First-principles data

crystal  system  functional  remark  per-atom atomisation energy of the adsorbed cluster into gas-phase atoms, leaving the clean slab [eV]
Pt_2 on unpassivated Si(100) p(2×2) (buckled-dimer reconstruction)  lowest form found, including any reaction with the surface  GGA-PBEsol  the same calculation in r2SCAN+rVV10 missed its lab check; it reacts with the surface, and a lower structure may well be missing; the program warned about an electronic state  6.17
4-atom tin cluster supported on hydroxylated α-Al2O3(0001) bearing 15.3 bridging OH per square nanometre  lowest form found, unreacted with the surface  rev-vdW-DF2  the same calculation in r2SCAN+rVV10 missed its lab check; may include a change of the surface itself; the program warned about an electronic state  2.62